We ran transition-state theory on rev-vdW-DF2//r2SCAN+rVV10 on the reaction [C3H3N2]* + Ru(tmm)(CO)3 → [C3H3N2]Ru(tmm)(CO)2* + CO (Ru(tmm)(CO)3 = tricarbonyl(trimethylenemethane)ruthenium) at a full inhibitor layer of imidazole (bound by imidazole → C3H3N2* + ½ H2; 6.1 per nm²), less one molecule per cell, on bare Cu(111) (1.48 nm² cell, gas at 10 Pa) (remark: not checked against measurements; a higher saddle may lie on the way; a spectator ligand has slipped on or left its metal; an unconfirmed saddle; the separated products may be too high; with estimated vibrations) and found that its lg(r$_{net}$ / s⁻¹) per site, competing pathways excluded, T = 150 °C is -24.2, its lg(r$_{net}$ / s⁻¹) per site, competing pathways excluded, T = 250 °C is -19.8 and its lg(r$_{net}$ / s⁻¹) per site, competing pathways excluded, T = 350 °C is -16.8.
We ran transition-state theory on r2SCAN+rVV10 on the reaction Hf(MeCp)2Me2 → C14H19Hf* + H* (by C-H scission; Hf(MeCp)2Me2 = dimethylbis(methylcyclopentadienyl)hafnium) at a full inhibitor layer of butanethiol (bound by BuSH → C4H9S* + ½ H2; 6.1 per nm²) on clean (110) facet of W (1.48 nm² cell, gas at 10 Pa) (remark: not checked against measurements; from a constrained structure, not a true saddle; the inhibitors move aside, over an unknown barrier; with estimated vibrations) and found that its base-10 logarithm of the Arrhenius A factor for reaction from the adsorbed precursor state in s⁻¹ at 250 °C is 11.3 and its log10 of the forward rate constant from the adsorbed state (s⁻¹) at 250 °C is -51.8.
When the reaction C7H5O2* + H* → PhCOOH at a full inhibitor layer of benzoic acid (bound by PhCOOH + OH* → C7H5O2* + H2O; 4.5 per nm²) on amorphous Al2O3 with 7.2 OH per nm² (1.11 nm² cell) is calculated with optB88-vdW//r2SCAN+rVV10 (remark: r2SCAN+rVV10 missed its lab check on layers' densities and losses; one patch of a glass that a learned potential made; the saddle may be that of another motion; the slab has a lower form), the activation energy E$_a$ is 1.20 eV.
We ran transition-state theory on HSE06-D3(BJ)//r2SCAN+rVV10 on the reaction O-H* + Hf(NMe2)4 → O-Hf(NMe2)3* + HNMe2 (Hf(NMe2)4 = tetrakis(dimethylamido)hafnium) on aminated monoclinic HfO2(001), with 3.8 bridging NH2 and 3.8 bridging OH per nm² (1.06 nm² cell, gas at 10 Pa) (remark: r2SCAN+rVV10 missed its lab check on sticking probabilities; a lower path may exist; crowded by its periodic images; the slab has a lower form) and found that its lg(r$_{net}$ / s⁻¹) per site, competing pathways excluded, T = 150 °C is 4.1, its lg(r$_{net}$ / s⁻¹) per site, competing pathways excluded, T = 250 °C is 4.1, its lg(r$_{net}$ / s⁻¹) per site, competing pathways excluded, T = 350 °C is 3.9 and its lg(r$_{net}$ / s⁻¹) per site, competing pathways excluded, T = 450 °C is 3.0.
We ran transition-state theory on r2SCAN+rVV10 on tetrakis(dimethylamido)hafnium adsorbed on a full inhibitor layer of diethyl disulfide (bound by Et2S2 → 2 C2H5S*; 2.5 per nm²), less one molecule per cell, on clean (0001) facet of Ru (1.57 nm² cell) (remark: not checked against measurements; with estimated vibrations) and found that its Arrhenius activation energy of molecular desorption at 250 °C is 1.51 eV, its log10 of the frequency factor for molecular desorption in s⁻¹ at 250 °C is 23.6, its log10 of the rate coefficient for molecular desorption in s⁻¹ at 150 °C is 5.6, its log10 of the rate coefficient for molecular desorption in s⁻¹ at 250 °C is 9.0 and its log10 of the rate coefficient for molecular desorption in s⁻¹ at 350 °C is 11.3.
When the reaction [C6H6N]* + MoOCl4 → Cl* + [C6H6N]MoOCl3 at a full inhibitor layer of aniline (bound by aniline → C6H6N* + ½ H2; 4.5 per nm²) on clean TiN (100) facet (1.78 nm² cell, gas at 10 Pa) is calculated with transition-state theory on r2SCAN+rVV10 (remark: not checked against measurements; each molecule is taken to wait as the bound ion; from a constrained structure, not a true saddle; its electronic state is in doubt; other bonds change too; the adsorbed precursor is ionized, so this holds only at about one per cell; the top may be a constrained point on the way into the layer; with estimated vibrations), the lg(r$_{net}$ / s⁻¹) per site, competing pathways excluded, T = 250 °C is 2.1, the lg(r$_{net}$ / s⁻¹) per site, competing pathways excluded, T = 400 °C is 1.8 and the lg(r$_{net}$ / s⁻¹) per site, competing pathways excluded, T = 550 °C is 1.4.
When the reaction N-H* + MoCl5 → N-MoCl4* + HCl at a full inhibitor layer of butyltrihydroxysilane (bound by Si(nBu)(OH)3 + NH2* → SiC4H11O3* + NH3; 3.4 per nm²) on a-Si$_3$N$_4$ with 4.3 NH$_2$/nm² and 4.3 NH/nm² (1.16 nm² cell) is calculated with rev-vdW-DF2//r2SCAN+rVV10 (remark: not checked against measurements; a higher saddle may lie on the way; from a constrained structure, not a true saddle; its edge-sharing tetrahedra may be unusually reactive; its electronic state is in doubt; one patch of a glass that a learned potential made; the slab has a lower form), the E$_{TS}$ − E$_{IS}$, with the adsorbed state as initial state (IS) is 3.06 eV.
We ran transition-state theory on r2SCAN+rVV10 on the reaction Ru(cymene)(chd·H)* + H2 → Ru(chd·H)(H2)* + cymene (with further changes of bonds) on Si(100)-(2×1), with one H on each dimer atom, carrying the product of Si-H* + Ru(cymene)(chd) → Si-Ru(cymene)(chd·H)* (1.18 nm² cell, gas at 10 Pa) (remark: not checked against measurements; a lower path may exist; the precursor's own reaction is doubtful; with estimated vibrations) and found that its base-10 logarithm of the Arrhenius A factor for reaction from the adsorbed precursor state in s⁻¹ at 250 °C is 11.0 and its log10 of the forward rate constant from the adsorbed state (s⁻¹) at 250 °C is 0.3.
When the reaction Mo(cht)(CO)3 → Mo(cht)(CO)2* + CO (Mo(cht)(CO)3 = tricarbonyl(cycloheptatriene)molybdenum) on hydroxylated ($\bar{1}$11) surface of monoclinic ZrO$_2$, with 4.5 bridging OH groups per nm² (1.33 nm² cell) is calculated with r2SCAN+rVV10 (remark: not checked against measurements), the energy of the adsorbed products relative to the separated reactants is -0.32 eV, the reaction energy including product desorption, relative to the separated reactants is -0.05 eV and the gaseous product desorption energy is 0.28 eV.
When the reaction O-[C10H23Si]* + Ru(EtCp)2 → O-Ru(EtCp)* + [C10H23Si]EtCp (Ru(EtCp)2 = bis(ethylcyclopentadienyl)ruthenium) at a full inhibitor layer of (dimethylamino)dimethyl(octyl)silane (bound by SiMe2(nOct)(NMe2) + H* → SiC10H23* + C2H7N; 2.8 per nm²) on OH-terminated amorphous SiO$_2$ (4.1 OH nm⁻²) (1.45 nm² cell) is calculated with optB88-vdW//r2SCAN+rVV10 (remark: not checked against measurements; a structure isn't fully relaxed; from a constrained structure, not a true saddle; one patch of a glass that a learned potential made; the slab has a lower form), the ΔE$_{TS}$ (vs. separated reactants) is 4.14 eV and the E$_{TS}$ − E$_{IS}$, with the adsorbed state as initial state (IS) is 5.58 eV.
When MoCl5 adsorbed on a full inhibitor layer of (dimethylamino)trimethylsilane (bound by SiMe3(NMe2) → SiC5H14N* + ½ H2; 2.0 per nm²), less one molecule per cell, on clean (111) facet of Rh (0.99 nm² cell, gas at 10 Pa) is calculated with transition-state theory on r2SCAN+rVV10 (remark: not checked against measurements; r2SCAN+rVV10's magnetism here may be an artefact; with estimated vibrations), the log10(equilibrium coverage) of the molecularly adsorbed species at 400 °C, as a fraction of sites and with reactions neglected is 0.0.
We ran transition-state theory on optB88-vdW//r2SCAN+rVV10 on the reaction Ru(PhEt)* + H2 → RuH(PhEt)* + H* (with that H on an atom that held the fragment) on amorphous WO3 with 4.1 OH per nm² (a model of tungsten's native oxide), carrying the product of Ru(PhEt)(Et-chd) → Ru(PhEt)* + Et-chd (1.46 nm² cell, gas at 10 Pa) (remark: not checked against measurements; a lower path may exist; its electronic state is in doubt; one patch of a glass that a learned potential made; the precursor's own reaction is doubtful; the product can fall back, so it assumes a further step that takes 1 s) and found that its lg(r$_{net}$ / s⁻¹) per site, competing pathways excluded, T = 150 °C is -10.4, its lg(r$_{net}$ / s⁻¹) per site, competing pathways excluded, T = 250 °C is -10.5, its lg(r$_{net}$ / s⁻¹) per site, competing pathways excluded, T = 350 °C is -10.6 and its lg(r$_{net}$ / s⁻¹) per site, competing pathways excluded, T = 450 °C is -10.6.
We ran transition-state theory on rev-vdW-DF2//r2SCAN+rVV10 on Mo(CO)6 adsorbed on a full inhibitor layer of benzenethiol (bound by PhSH → C6H5S* + ½ H2; 2.0 per nm²), less one molecule per cell, on clean (110) facet of Mo (1.54 nm² cell, gas at 10 Pa) (remark: not checked against measurements; the adsorbed molecule has taken so much charge that it has all but reacted; with estimated vibrations) and found that its log10(equilibrium coverage) of the molecularly adsorbed species at 250 °C, as a fraction of sites and with reactions neglected is 0.0.
We ran rev-vdW-DF2//r2SCAN+rVV10 on the reaction Ge-H* + GeCl4 → Ge-GeCl3* + HCl on Si$_{0.5}$Ge$_{0.5}$(100)-2×1 surface with one hydrogen atom bonded to each end of every dimer (1.22 nm² cell) (remark: not checked against measurements; one random arrangement of the alloy) and found that its reaction energy including product desorption, relative to the separated reactants is -0.52 eV.
When tetrakis(dimethylamido)hafnium adsorbed on a full inhibitor layer of bis(dimethylamino)dimethylsilane (bound by SiMe2(NMe2)2 + H* → SiC4H12N* + C2H7N; 2.0 per nm²), less one molecule per cell, on amorphous MoO3 with 4.1 OH per nm² (a model of molybdenum's native oxide) (1.46 nm² cell) is calculated with transition-state theory on rev-vdW-DF2//r2SCAN+rVV10 (remark: not checked against measurements; its electronic state is in doubt; one patch of a glass that a learned potential made; with estimated vibrations), the Arrhenius activation energy of molecular desorption at 250 °C is 1.48 eV, the log10 of the rate coefficient for molecular desorption in s⁻¹ at 150 °C is 2.8, the log10 of the rate coefficient for molecular desorption in s⁻¹ at 250 °C is 6.2 and the log10 of the rate coefficient for molecular desorption in s⁻¹ at 350 °C is 8.4.